DFT results

BLYP gives hafnium-site tin in hafnium mononitride (Fm-3m, No. 225) (1-in-16 replacement) a D(E) averaged from about 0.4 eV below to about 0.4 eV above EF of 0.295 states/eV per atom.
GGA-PBE gives CoPtGeSi (Pm) a D(E) averaged from about 0.4 eV below to about 0.4 eV above EF of 0.317 states/eV per atom.
rSCAN predicts that tin-site bismuth in ε-Cu3Sn (Pmmn, No. 59) (x_Bi = 25%) has a D(E) averaged from about 0.4 eV below to about 0.4 eV above EF of 0.241 states/eV per atom.
GGA-PBE gives N substituting for C in TaC (F-43m) (1 in 16) a D(E) averaged from about 0.4 eV below to about 0.4 eV above EF of 0.372 states/eV per atom.
r²SCAN predicts that Ni6PSn2 (P-62m) has a D(E) averaged from about 0.4 eV below to about 0.4 eV above EF of 0.301 states/eV per atom.
GGA-PBE predicts that rhenium-site bismuth in BaReO3 (Pm-3m, No. 221) (x_Bi = 14.3%) has a D(E) averaged from about 0.4 eV below to about 0.4 eV above EF of 0.479 states/eV per atom.
GGA-PBE gives a neutral vacant carbon site in Ge5Si2C (P3m1, No. 156) (32-atom simulation cell) a D(E) averaged from about 0.4 eV below to about 0.4 eV above EF of 0.184 states/eV per atom.
GGA-PBE predicts that As substituting for Si (next to 1 Pd, 5 Pt and 2 Si) in Pt3PdGeSi3 (Pm) (1 in 12) has a D(E) averaged from about 0.4 eV below to about 0.4 eV above EF of 0.273 states/eV per atom.
GGA-PBEsol gives carbon-site nitrogen (site 4 of 5) in Al4HfZrC5 (R3m, No. 160) (1-in-15 replacement) a D(E) averaged from about 0.4 eV below to about 0.4 eV above EF of 0.108 states/eV per atom.
DFT-LDA gives Al substituting for B (next to 2 B, 2 Co, 3 Fe and 2 Ni) in Fe2CoNiB4 (Pm) (6.25% Al) a D(E) averaged from about 0.4 eV below to about 0.4 eV above EF of 0.559 states/eV per atom, a spin polarisation of the electronic states near the Fermi level of -26.75 %, a total spin moment ms of the cell of 3.353 Bohr magnetons and a largest local magnetic moment (spin contribution) of 0.537 Bohr magnetons.
GGA-PBEsol gives Si6CSn2Ge3 (Cm, No. 8) a D(E) averaged from about 0.4 eV below to about 0.4 eV above EF of 0.188 states/eV per atom.
PBE+D3(BJ) predicts that W3MoS4Te4 (Pm, No. 6) has a D(E) averaged from about 0.4 eV below to about 0.4 eV above EF of 0.325 states/eV per atom.